Calculated properties

formula & space group & functional & calculated onset energy in excess of the band gap E$_g$ [eV] & threshold energy for direct absorption of 10 per micrometer [eV] & direct absorption coefficient at 589 nm [per μm] & ideal solar cell efficiency η (thickness L = 0.5 μm, direct absorption) [%] \\
\hline
monoclinic MnS$_4$V$_2$ & #12 & r²SCAN shifted to the HSE06 gap & 0.41 & 1.90 & 15 & 20.8 \\
monoclinic BaFe$_2$I$_8$ & #12 & r²SCAN+U+rVV10 shifted to the HSE06 gap & 0.18 & 2.42 & 0.00 & 15.0 \\
rhombohedral At$_3$FrGe & #160 & r²SCAN+rVV10 shifted to the HSE06 gap & 0.02 & 1.70 & 24 & 27.4 \\
LiCeCuS3 & P21/m & r²SCAN shifted to the HSE06 gap & 0.09 & 1.36 & 36 & 29.9 \\